formula  system  theory  remark  ΔE relative to the wurtzite film [meV per formula unit]
layered hexagonal (held flat) GaN with Mg on 16.7% of the cation sites and Si on 16.7% of the cation sites  clamped to the wurtzite phase's (0001) plane at +2% biaxial strain, one quasi-random Ga32Mg8Si8N48 cell  DFT-LDA  not checked against measurements  417.8
GaN, layered hexagonal, buckling suppressed by constraint, cation-site dopants Ca (8.33%) and Zr (8.33%)  film constrained in plane to the (0001) net of the wurtzite phase, equibiaxial strain -2%, alloy modeled by one Ga$_{40}$Ca$_4$Zr$_4$N$_{48}$ SQS  HSE06 on r2SCAN+rVV10 geometries  not checked against measurements  523.5
layered hexagonal (held flat) AlN with Ca on 8.33% of the cation sites and Ti on 8.33% of the cation sites  clamped to the wurtzite phase's (0001) plane at -2% biaxial strain, one quasi-random Al40Ca4Ti4N48 cell  r2SCAN+rVV10  not checked against measurements  525.7
layered hexagonal AlN alloyed with Y (8.33% of the cation sublattice), flat layers imposed  film constrained in plane to the (0001) net of the wurtzite phase, equibiaxial strain -2%, alloy modeled by one Al$_{44}$Y$_4$N$_{48}$ SQS  GGA-PBEsol  not checked against measurements  524.8